Computed values

orthorhombic perovskite lanthanum indate(100) was studied in band alignment in G0W0 (on r2SCAN's bands), where its limiting overpotential available for splitting neutral water at the most stable facet from one-shot GW equals 1.60 eV.
The (001) surface of SrSm2S2F4 (I4/mmm) was studied in band alignment in G0W0 (on r2SCAN's bands) (remark: about 1.2 eV more on a face of like energy), where its limiting overpotential available for splitting neutral water at the most stable facet from one-shot GW equals -0.29 eV.